Conduction electrons in GaAl2P3O12 (C2, No. 5) was studied in HSE06 with spin–orbit coupling, where its Seebeck coefficient at 600 K (doping 1e+18 per cm³) equals -513 μV/K, its Seebeck coefficient at 600 K (doping 1e+19 per cm³) equals -317 μV/K and its Seebeck coefficient at 600 K (doping 1e+20 per cm³) equals -138 μV/K. Holes in CaSb2O4 (C2/m) was studied in r²SCAN with spin–orbit coupling, where its Seebeck coefficient at 600 K (doping 1e+18 per cm³) equals 663 μV/K, its Seebeck coefficient at 600 K (doping 1e+19 per cm³) equals 465 μV/K, its Seebeck coefficient at 600 K (doping 1e+20 per cm³) equals 271 μV/K and its Seebeck coefficient at 600 K (doping 1e+21 per cm³) equals 114 μV/K. Holes in InAgTeS4 (Imma, No. 74) was studied in HSE06 with spin–orbit coupling, where its Seebeck coefficient at 600 K (doping 1e+18 per cm³) equals 759 μV/K, its Seebeck coefficient at 600 K (doping 1e+19 per cm³) equals 561 μV/K, its Seebeck coefficient at 600 K (doping 1e+20 per cm³) equals 362 μV/K and its Seebeck coefficient at 600 K (doping 1e+21 per cm³) equals 166 μV/K. Within HSE06 with spin–orbit coupling, conduction electrons in C6H16N2O10Te2V2 (P-1, No. 2) is found to have a Seebeck coefficient at 600 K (doping 1e+18 per cm³) of -725 μV/K, a Seebeck coefficient at 600 K (doping 1e+19 per cm³) of -527 μV/K, a Seebeck coefficient at 600 K (doping 1e+20 per cm³) of -327 μV/K and a Seebeck coefficient at 600 K (doping 1e+21 per cm³) of -122 μV/K.